Calculated properties

Within PBEsol+DMFT, Au substituting for Ni in Rh2NiAl (space group Fm-3m) (1 in 8) is found to have a maximum PM-phase persistent d-shell moment of 0.597 μ_B and a largest instantaneous d-shell magnetic moment of 1.185 μ_B.

the MoIr₂Al (110) surface (space group P4/mmm) (6.0 Å slab) was studied in DFT-r2SCAN, where its work function Φ equals 4.86 eV.

V_Y⁰ (site 2 of 2) in Y₂Sc₂GaN₅ (space group R3m) (30-atom host supercell) was studied in DD-PBE0 (remark: doubtful), where its total magnetic moment per cell equals 1.001 μ_B.

Within DFT-r2SCAN, Cu_Ta in lanthanum orthotantalate (space group Cmc2₁) (1 in every 4 substituted) is found to have an energy of substitution of 12.25 eV.

V_Sb⁰ in SbSe (space group C2/m) (36-atom supercell, Sb-rich conditions) was studied in mBEEF (remark: doubtful: it includes the strain energy of another functional's geometry), where its formation energy equals 0.47 eV.

The (110) surface of Y2ZnAl (space group Fm-3m) (7.5 Å film) was studied in DFT-r2SCAN, where its mean nearest-neighbour distance equals 3.057 Å, its vertical distance between the film's topmost and bottommost nuclei equals 5.186 Å and its shortest interatomic distance equals 3.007 Å.

Pd_Al⁰ in TiPd₉Al₂ (space group P4/mmm) (48-atom supercell, referenced to the pure elements) was studied in DFT-PBEsol, where its formation energy equals 2.77 eV.

Within DFT-r2SCAN, the Ti₅Ru₄Al (110) surface (space group P4/mmm) (4.3 Å slab) is found to have a surface energy γ of 2.31 J m-2.